Simulation summary

Calculations on a vacant Ti site in anatase TiO2 (space group I4_1/amd) with r²SCAN with HSE06 band edges (remark: further charges may be stable) yield a unpaired electrons (charge +4) of 0.00, a unpaired electrons (charge +3) of 1, a unpaired electrons (charge 0) of 2 and a unpaired electrons (charge -4) of 0.00.
With r²SCAN, we obtain for a self-trapped electron in BaZn(BO3)F (space group P-6) (remark: no self-trapped carrier was found) a trapping energy of 0.00 eV.
Calculations on P_i migration in rutile GeO2 (charge state +5) with r²SCAN (remark: r2SCAN's barrier changed by +0.40 eV from the smaller supercell to the larger, so it may not be converged in the cell's size) yield a migration barrier (along [0 0 1]) of 1.69 eV and a upper bound on the migration barrier (in all three dimensions) of 2.54 eV.
Calculations on Si replacing Al in AlN (in the growth limit that most favours this defect) with r²SCAN with HSE06 band edges (remark: further charges may be stable) yield a formation energy with Fermi level in mid gap of -0.29 eV.
Calculations on ScHfCoIr(111) surface (space group F-43m) (terminated by Co over Hf) with r²SCAN yield a work function of 3.70 eV.
Calculations on the H interstitial in ordered Mg0.75Zn0.25O (space group P-43m) (in the growth limit that most favours this defect) with r²SCAN with HSE06 band edges yield a formation energy with Fermi level at valence band top (charge +1) of -1.42 eV and a formation energy with Fermi level at valence band top (charge -1) of 6.21 eV.
With r²SCAN+rVV10, we obtain for Ba2RhPt (space group R3m) an exfoliation energy of 32.9 meV/Å², an exfoliation energy of 142 meV/atom, a layer states at Fermi level of 0.51 per eV per atom, a layer work function of 2.73 eV and a layer net moment of 0.50 μB per formula unit.
Calculations on Y3CoAlS7(10-10) surface (space group P6_3) (terminated by S over S and Y) with r²SCAN yield an outer atoms move out from slab middle (S) of -0.27 Å.
Calculations on F on O's site in Mg2CdO3 (space group P-3m1) (site 1b at 0 0 0.5) with HSE06 (remark: further charges may be stable) yield a transition level above valence band (+1/0) of 3.62 eV and a transition level below conduction band (+1/0) of 0.03 eV.
Calculations on Cl replacing O in La2O2Te (space group I4/mmm) with r²SCAN with HSE06 band edges (remark: further charges may be stable) yield a unpaired electrons (charge +1) of 0.00 and a unpaired electrons (charge 0) of 1.
With r²SCAN, we obtain for the (111) surface of Y3InO (space group Pm-3m) (ending in half a plane of O over Y3In) an outer atoms move out from slab middle (O) of -0.41 Å.
With r²SCAN+rVV10, we obtain for CuAsBr (space group R-3m) an exfoliation energy of 16.2 meV/Å², an exfoliation energy of 34 meV/atom, a layer ionisation energy of 5.85 eV, a layer electron affinity of 5.73 eV and a layer thickness between outermost nuclei of 7.98 Å.
With r²SCAN with HSE06 band edges, we obtain for a S-on-Cd antisite in ordered Cd0.5Zn0.5S (space group Pna2_1) a zero phonon line (hole capture at charge -1) of 1.74 eV, a relaxation energy (hole capture at charge -1) of 0.69 eV, a mean phonon energy (hole capture at charge -1) of 20 meV, a lower bound on the Huang Rhys factor (hole capture at charge -1) of 35.2, a classical barrier to nonradiative capture (hole capture at charge -1) of 0.40 eV and an emission peak if radiative (hole capture at charge -1) of 1.05 eV.
With r²SCAN, we obtain for YMnRuSi2(001) surface (space group I-4m2) (terminated by Si over MnRu) a work function of 4.84 eV.
Calculations on Sn on Sb's site in zinc-blende GaSb (space group F-43m) (in the growth that favours it most) with r²SCAN+rVV10 with HSE06 band edges yield a formation energy with Fermi level at valence band top (charge 0) of 0.49 eV and a formation energy with Fermi level at valence band top (charge -1) of 0.51 eV.
With r²SCAN, we obtain for La3MoN5(101) surface (space group I4/mcm) (terminated by half a plane of N over La, from the bulk band edges) an ionization energy of 3.85 eV.
Calculations on ordered Hf1.5Zr0.5Ga(010) surface (space group Fmm2) (terminated by HfZr over Hf) with r²SCAN yield a work function of 3.38 eV.
With HSE06, we obtain for the (110) surface of diopside (CaMgSi2O6) (space group C2/c) (ending in O (out of SiO2) over SiO (out of SiO2) and O, from the bulk band edges) an electron affinity of 2.38 eV.
Calculations on AgPtF6(01-1) surface (space group P-1) (terminated by F over F and 2 F) with r²SCAN yield a work function of 8.30 eV.
Calculations on a native Ge interstitial in Sr2GeO4 (space group P2_1/c) with r²SCAN with HSE06 band edges (remark: further charges may be stable) yield a transition level above valence band (+4/+2) of 2.42 eV, a transition level below conduction band (+4/+2) of 3.10 eV, a transition level above valence band (+2/0) of 3.35 eV, a transition level below conduction band (+2/0) of 2.17 eV, a transition level above valence band (0/-2) of 4.45 eV and a transition level below conduction band (0/-2) of 1.07 eV.
Calculations on Li2TcBr6 (space group R-3) with r²SCAN+rVV10 yield an exfoliation energy of 13.1 meV/Å², an exfoliation energy of 54 meV/atom, a layer ionisation energy of 7.34 eV and a layer electron affinity of 5.34 eV.
With r²SCAN+rVV10 with HSE06 band edges, we obtain for F replacing Se in CdGa4Sb4Se (space group R3m) (in the growth limit that most favours this defect) a formation energy with Fermi level at valence band top (charge +1) of 1.06 eV and a formation energy with Fermi level at valence band top (charge -1) of 1.80 eV.
Calculations on Ca5Zn4(100) surface (space group C2/m) (terminated by Ca over Ca and Zn) with r²SCAN yield a tensile surface stress averaged over directions of 0.5 N/m.
Calculations on Tm replacing Hg in Ag2HgGeS4 (space group Pc) (in the growth limit that most favours this defect) with r²SCAN with HSE06 band edges yield a formation energy with Fermi level at valence band top (charge +1) of -0.18 eV, a formation energy with Fermi level at valence band top (charge 0) of 1.35 eV and a formation energy with Fermi level at valence band top (charge -1) of 3.28 eV.